When KZn4As3 (R-3m) is calculated with DFT-r2SCAN, the energy above hull is 8 meV/atom, the cohesive energy is 2.30 eV/atom and the density is 5.00 g/cm³.
We ran DFT-r2SCAN on MgCuBi (P6₃mc, hexagonal) and found that its permittivity at 633 nm (ε1) is 19 and its permittivity at 633 nm (ε2) is 27.
We ran DFT-r2SCAN on LiOsO4 (P2/c) and found that its reflectance (450 nm) is 28 %, its reflectance (550 nm) is 20 %, its reflectance (633 nm) is 13 % and its reflectance (650 nm) is 11 %.
We ran DFT-r2SCAN on NbVInC (P3̄m1, trigonal) and found that its formation energy is -0.5 eV per atom.
We ran r²SCAN+U on RbPaVO₄ (Imma, orthorhombic) and found that its mean Bader charge (Rb) is 0.83 e, its mean Bader charge (Pa) is 2.85 e, its mean Bader charge (V) is 1.52 e and its mean Bader charge (O) is -1.30 e.
We ran r²SCAN+rVV10 on EuBr₂ (europium dibromide) (P3̄m1, trigonal) and found that its theoretical band gap is 1.1 eV.
When NiMnI₆ (C2/m, monoclinic) is calculated with r²SCAN+U+rVV10, the nearest neighbours (Ni–I) is 2.67 Å and the nearest neighbours (Mn–I) is 2.69 Å.
We ran r²SCAN+rVV10 on Tl₃In₃USe₈ (R3̄m, rhombohedral) and found that its volume is 29 Å³ per atom.
When RbHg₂ScF₈ (P1̄, triclinic) is calculated with DFT-r2SCAN, the volume is 17 Å³ per atom.
When NaTl₃Pu₂Se₆ (C2/m, monoclinic) is calculated with DFT-HSE06, the theoretical least direct gap is 0.81 eV.
We ran DFT-r2SCAN on Sr₂GaTcO₆ (Fm3̄m, cubic) and found that its colour CIELAB (L*) is 46, its colour CIELAB (a*) is -1, its colour CIELAB (b*) is -8 and its colour CIELAB (C*) is 8.
We ran DFT-r2SCAN on Ir₅CuAl₄ (P4/mmm, tetragonal) and found that its volume is 13 Å³ per atom.
We ran DFT-r2SCAN on Yb (Im-3m) and found that its plasma frequency is 2.97 eV, its rms Fermi velocity is 3.59 ×10⁵ m/s and its resistivity times mean free path is 21.7 ×10⁻¹⁶ Ω m².
We ran r²SCAN+rVV10 on AgAu₂AlTe₄ (I4̄2m, tetragonal) and found that its theoretical band gap with spin-orbit coupling is 0.00 eV.
We ran DFT-r2SCAN on Ba₄HgIn (P4/mmm, tetragonal) and found that its interband ε2 (3 eV) is 4.9 and its interband ε2 (5 eV) is 2.8.
When Ni₅Pt₆ (P1, triclinic) is calculated with DFT-HSE06, the theoretical band gap is 0.0 eV.